[HSE06] an O vacancy with added H and OH near the interface of SiO2 on Si(001) (model 3), 0.4 Å into the amorphous SiO2 from interface 1 (remark: one site in one model; a lower structure may be missing; its depth differs with its charge; not checked against measurements): binding energy (positive if bound) relative to a free H atom and a free OH radical (charge +2 before and after) = 7.59 eV, binding energy (positive if bound) relative to a free H atom and a free OH radical (charge 0 before and after) = 6.40 eV, binding energy (positive if bound) relative to a free H atom and a free OH radical (Fermi level at the VBM of Si) = 6.40 eV, binding energy (positive if bound) relative to a free H atom and a free OH radical (Fermi level at mid-gap of Si) = 6.40 eV, binding energy (positive if bound) relative to a free H atom and a free OH radical (Fermi level at the CBM of Si) = 6.40 eV